DFT results

Within r2SCAN+rVV10, ScNiSn (F-43m) is found to have an average DOS within approximately ±0.2 eV of the Fermi level of 0.980 states/eV per atom and a mean magnitude of the group velocity on the Fermi surface of 3.140 10⁵ m/s.
The (100) surface of YPt2Cu2 (I4/mmm) (film thickness 3.7 Å) was studied in DFT (r2SCAN) (remark: doubtful), where its average DOS within approximately ±0.2 eV of the Fermi level equals 0.526 states/eV per atom.
Within BEEF-vdW, the (110) surface of Mg3Sc4Ru (P4/mmm) (film thickness 9.1 Å) is found to have an average DOS within approximately ±0.2 eV of the Fermi level of 1.183 states/eV per atom.
The (100) surface of Pd7Ni5 (C2/m) (film thickness 10.9 Å) was studied in DFT (r2SCAN), where its average DOS within approximately ±0.2 eV of the Fermi level equals 0.807 states/eV per atom, its DOS spin polarization near EF equals -55.63 % and its highest spin moment of any atom equals 1.131 μB.
Within DFT (r2SCAN), HfZrMoZn (F-43m) is found to have an average DOS within approximately ±0.2 eV of the Fermi level of 0.829 states/eV per atom and a mean magnitude of the group velocity on the Fermi surface of 3.729 10⁵ m/s.
A film with its surfaces parallel to the (110) planes of Y2PtIn (roughly 10 angstroms thick, using the ordered phase's crystallographic axes) was studied in MVS, where its average DOS within approximately ±0.2 eV of the Fermi level equals 0.569 states/eV per atom.
Within DFT (PBEsol), the (110) surface of Zr2NbIn (P4/mmm) (film thickness 12.4 Å) is found to have an average DOS within approximately ±0.2 eV of the Fermi level of 1.162 states/eV per atom.
Within DFT (PBEsol), the (11-20) surface of NiCuAl3 (R3m) (film thickness 6.9 Å) (remark: doubtful) is found to have an average DOS within approximately ±0.2 eV of the Fermi level of 0.469 states/eV per atom.
Within r2SCAN+SOC, the (010) surface of CaAu3Sn3 (P2_1/m) (film thickness 7.0 Å) is found to have an average DOS within approximately ±0.2 eV of the Fermi level of 0.272 states/eV per atom.
Within MS1, FeCoAl2 (Fm-3m) is found to have an average DOS within approximately ±0.2 eV of the Fermi level of 0.387 states/eV per atom and a mean magnitude of the group velocity on the Fermi surface of 5.165 10⁵ m/s.
The (10-10) surface of LaCu3Ge2 (P63/mmc) (3.5 Å film) was studied in hybrid DFT (HSE06) (remark: doubtful), where its average DOS within approximately ±0.2 eV of the Fermi level equals 0.343 states/eV per atom.
Within hybrid DFT (HSE06), the (010) surface of Nb2WMo3 (Cmmm) (6.7 Å film) is found to have an average DOS within approximately ±0.2 eV of the Fermi level of 0.828 states/eV per atom.
Within hybrid DFT (HSE06), the (100) surface of CoPd3 (I4/mmm) (3.8 Å film) is found to have an average DOS within approximately ±0.2 eV of the Fermi level of 0.278 states/eV per atom, a DOS spin polarization near EF of 1.74 % and a highest spin moment of any atom of 2.591 μB.
Within DFT (PBEsol), the (101) surface of Nb5W4Mo (P4/mmm) (film thickness 6.3 Å) is found to have an average DOS within approximately ±0.2 eV of the Fermi level of 1.039 states/eV per atom.
A film with its surfaces parallel to the (001) planes of Pd2Al (about 15 Å thick, with gold in place of the outermost palladium) was studied in hybrid DFT (HSE06) (remark: doubtful), where its average DOS within approximately ±0.2 eV of the Fermi level equals 0.256 states/eV per atom.
Within HISS, Zr3ZnIn2 (P4/mmm) is found to have an average DOS within approximately ±0.2 eV of the Fermi level of 0.496 states/eV per atom.
Within r2SCAN-L, the (100) surface of BaIrPtGa2 (P4/nmm) (film thickness 10.9 Å) is found to have an average DOS within approximately ±0.2 eV of the Fermi level of 0.473 states/eV per atom.
The (001) surface of YAu4 (C2/m) (film thickness 9.4 Å) was studied in rMS-RPBEl, where its average DOS within approximately ±0.2 eV of the Fermi level equals 0.351 states/eV per atom.
A (110) film of MnPd4Cu4 (about 11 Å thick (on the ordered crystal's own axes), with Zn for the outermost Cu) was studied in DFT (PBEsol), where its average DOS within approximately ±0.2 eV of the Fermi level equals 0.383 states/eV per atom, its DOS spin polarization near EF equals 6.59 % and its highest spin moment of any atom equals 3.705 μB.
Within r2SCAN+SOC, the (101) surface of Ba5Ca (P4/mmm) (film thickness 13.7 Å) is found to have an average DOS within approximately ±0.2 eV of the Fermi level of 1.527 states/eV per atom.
The (11-20) surface of Pt3Ag (R-3m) (film thickness 8.3 Å) was studied in r2SCAN+SOC, where its average DOS within approximately ±0.2 eV of the Fermi level equals 1.273 states/eV per atom.
Within hybrid DFT (HSE06), the (11-20) surface of HfNbCN (P3m1) (4.7 Å film) is found to have an average DOS within approximately ±0.2 eV of the Fermi level of 0.498 states/eV per atom.
The (10-10) surface of CrGe (P6/mmm) (film thickness 14.3 Å) was studied in HISS, where its average DOS within approximately ±0.2 eV of the Fermi level equals 0.317 states/eV per atom.
Within BLYP, RhCu2 (P-3m1) is found to have an average DOS within approximately ±0.2 eV of the Fermi level of 0.806 states/eV per atom and a mean magnitude of the group velocity on the Fermi surface of 3.951 10⁵ m/s.
A (0001) film of Au2In3 (about 13 Å thick) was studied in DFT (LDA), where its average DOS within approximately ±0.2 eV of the Fermi level equals 0.391 states/eV per atom.
Within DFT (r2SCAN), the (110) surface of C49 TiSi2 (Cmcm) (film thickness 6.8 Å) (remark: doubtful) is found to have an average DOS within approximately ±0.2 eV of the Fermi level of 0.520 states/eV per atom.
Within r2SCAN+D3(BJ)+SOC, the (0001) surface of D024 ZrPt3 (film thickness 11.5 Å) is found to have an average DOS within approximately ±0.2 eV of the Fermi level of 0.505 states/eV per atom.
PdCu2Sn2 (P-6m2) was studied in hybrid DFT (HSE06), where its average DOS within approximately ±0.2 eV of the Fermi level equals 0.213 states/eV per atom.
The (010) surface of La2NiSb (Pnma) (film thickness 9.0 Å) was studied in DFT (PBEsol), where its average DOS within approximately ±0.2 eV of the Fermi level equals 0.948 states/eV per atom.
Ba3Pd2Ge4 (C2/m) was studied in DFT (PBEsol), where its average DOS within approximately ±0.2 eV of the Fermi level equals 0.504 states/eV per atom, its Hill shear modulus equals 26.02 GPa, its isotropic Young's modulus in the Voigt–Reuss–Hill (VRH) scheme equals 67.27 GPa, its Hill-averaged Poisson ratio equals 0.293, its isotropic aggregate VP equals 3.709 km s⁻¹ and its transverse elastic wave velocity in the polycrystal equals 2.008 km s⁻¹.
Within WC, Zr2Ag3 (P4/nmm) is found to have an average DOS within approximately ±0.2 eV of the Fermi level of 0.639 states/eV per atom.
The (0001) surface of Mg3Zr4 (P6_3/m) (film thickness 7.5 Å) was studied in DFT (PBEsol), where its average DOS within approximately ±0.2 eV of the Fermi level equals 1.066 states/eV per atom.